Simulation summary

According to DFT-HSE06, Mg$_{3}$Se$_{2}$Te (space group Immm, No. 71) has a cell volume per atom of 22.2 Å³/atom.